Simulation summary

Calculations on Se5S (C2) (temperature: 600, bands: hse06, carriers: holes, doping: 19) with strained cells' levels (r²SCAN, without spin-orbit coupling) yield a deformation potential E_def of the valence band of 1.5 eV.
Calculations on CsPbSb (P3m1) (temperature: 600, bands: hse06, carriers: holes, doping: 19) with strained cells' levels (r²SCAN, without spin-orbit coupling) yield a deformation potential E_def of the valence band of 0.3 eV.
With strained cells' levels (r²SCAN, without spin-orbit coupling), we obtain for rhombohedral GeSe (temperature: 600, bands: hse06, carriers: holes, doping: 19) a deformation potential E_def of the valence band of 4.4 eV.
Calculations on Au₃Bi₂PbPt₂Sc₅Sn₂ (#44) (temperature: 300, bands: hse06, carriers: holes, doping: 19) with strained cells' levels (r²SCAN, without spin-orbit coupling) yield a deformation potential E_def of the valence band of 2.1 eV.
Calculations on half-Heusler CoSnTa (temperature: 300, bands: hse06, carriers: holes, doping: 19) with strained cells' levels (r²SCAN, without spin-orbit coupling) yield a deformation potential E_def of the valence band of 1.4 eV.
Calculations on AgGaTe₄Zn₂ (#121) (temperature: 600, bands: hse06, carriers: holes, doping: 19) with strained cells' levels (r²SCAN, without spin-orbit coupling) yield a deformation potential E_def of the valence band of 2.2 eV.
Calculations on Cu2HfTe3 (C2/m) (temperature: 600, bands: hse06, carriers: holes, doping: 19) with strained cells' levels (r²SCAN, without spin-orbit coupling) yield a deformation potential E_def of the valence band of 2.8 eV.
With strained cells' levels (r²SCAN, without spin-orbit coupling), we obtain for BaBiNa (#189) a deformation potential E_def of the valence band of 2.2 eV.
With strained cells' levels (r²SCAN, without spin-orbit coupling), we obtain for rutile O₂Ti (#136) (temperature: 900, bands: hse06, carriers: holes, doping: 19) a deformation potential E_def of the valence band of 1.3 eV.
With strained cells' levels (r²SCAN, without spin-orbit coupling), we obtain for Au6Sn7Si3P12 (R3) (temperature: 600, bands: hse06, carriers: holes, doping: 19) a deformation potential E_def of the valence band of 3.7 eV.
Calculations on ordered Cd₀.₅Zn₀.₅Sb (#29) (temperature: 600, bands: hse06, carriers: holes, doping: 19) with strained cells' levels (r²SCAN, without spin-orbit coupling) yield a deformation potential E_def of the valence band of 2.3 eV.
Calculations on ordered CdSb₀.₅As₀.₅ (#29) (temperature: 600, bands: hse06, carriers: holes, doping: 19) with strained cells' levels (r²SCAN, without spin-orbit coupling) yield a deformation potential E_def of the valence band of 1.7 eV.
Calculations on ordered Cd₀.₅Zn₀.₅GeAs₂ (#82) with strained cells' levels (r²SCAN, without spin-orbit coupling) yield a deformation potential E_def of the valence band of 1.5 eV.
With strained cells' levels (r²SCAN, without spin-orbit coupling), we obtain for AsHgP (#92) (temperature: 600, bands: hse06, carriers: holes, doping: 19) a deformation potential E_def of the valence band of 2.0 eV.
With strained cells' levels (r²SCAN, without spin-orbit coupling), we obtain for LiCu2VO4 (I-42m) (temperature: 600, bands: hse06, carriers: holes, doping: 19) a deformation potential E_def of the valence band of 1.0 eV.
With strained cells' levels (r²SCAN, without spin-orbit coupling), we obtain for Br₉Cs₃Sb₂ (#164) (temperature: 300, bands: hse06, carriers: holes, doping: 19) a deformation potential E_def of the valence band of 1.6 eV.
Calculations on Cu₃TaTe₄ (#111) (temperature: 600, bands: hse06, carriers: holes, doping: 19) with strained cells' levels (r²SCAN, without spin-orbit coupling) yield a deformation potential E_def of the valence band of 1.8 eV.
Calculations on Cd₅OS₄ (#119) with strained cells' levels (r²SCAN, without spin-orbit coupling) yield a deformation potential E_def of the valence band of 1.3 eV.
With strained cells' levels (r²SCAN, without spin-orbit coupling), we obtain for In₄S₃ (#12) (temperature: 900, bands: hse06, carriers: holes, doping: 19) a deformation potential E_def of the valence band of 1.2 eV.
Calculations on rhombohedral Bi2Te3 (R-3m) (temperature: 300, bands: hse06, carriers: holes, doping: 19) with strained cells' levels (r²SCAN, without spin-orbit coupling) yield a deformation potential E_def of the valence band of 4.2 eV.
With strained cells' levels (r²SCAN, without spin-orbit coupling), we obtain for K2NaAl3Sn15 (P1) (temperature: 900, bands: hse06, carriers: holes, doping: 19) a deformation potential E_def of the valence band of 2.0 eV.
Calculations on C₃Lu₃Y (#161) (temperature: 600, bands: hse06, carriers: holes, doping: 19) with strained cells' levels (r²SCAN, without spin-orbit coupling) yield a deformation potential E_def of the valence band of 1.1 eV.
With strained cells' levels (r²SCAN, without spin-orbit coupling), we obtain for Ag₂CdSiTe₄ (#82) (temperature: 600, bands: hse06, carriers: holes, doping: 19) a deformation potential E_def of the valence band of 2.3 eV.
Calculations on CuNbTe₆W₂ (#36) (temperature: 600, bands: hse06, carriers: holes, doping: 19) with strained cells' levels (r²SCAN, without spin-orbit coupling) yield a deformation potential E_def of the valence band of 2.7 eV.